Computed values

Q: What does optB88-vdW//rev-vdW-DF2 give for P/RuSi(110) with mixed Ru/Si termination (CsCl-type) (0.97 nm² cell) (remark: not checked against measurements)?
A: The mean reaction energy per adsorbate for forming the adlayer from PH3(g) and H2(g), at 16.5 nm⁻² is -0.36 eV.

Q: What does rev-vdW-DF2 give for N/MoSi2(10-11) (atomic adlayer, Si-terminated hexagonal-phase substrate) (1.07 nm² cell) (remark: not checked against measurements)?
A: The mean energy of formation per adsorbate from N2(g) at 0.9 per nm² is -0.50 eV.

Q: What does r²SCAN+rVV10//rev-vdW-DF2 give for N adlayer on the Si-terminated t-WSi2(112) surface (1.24 nm² cell) (remark: not checked against measurements)?
A: The mean energy of formation per adsorbate from N2(g) at 0.8 per nm² is -1.04 eV and the mean energy of formation per adsorbate from N2(g) at 2.4 per nm² is -1.16 eV.

Task: estimate the rev-vdW-DF2 result for an adsorbed (CH3)3CN layer on N-terminated ε-phase TaN(10-11) (1.12 nm² cell) (remark: not checked against measurements).
Answer: average formation energy per adsorbate at a coverage of 0.9 nm⁻², relative to gas-phase CH4, NH3 and H2 0.56 eV, average formation energy per adsorbate at a coverage of 1.8 nm⁻², relative to gas-phase CH4, NH3 and H2 0.59 eV, average formation energy per adsorbate at a coverage of 2.7 nm⁻², relative to gas-phase CH4, NH3 and H2 0.72 eV and average formation energy per adsorbate at a coverage of 3.6 nm⁻², relative to gas-phase CH4, NH3 and H2 0.80 eV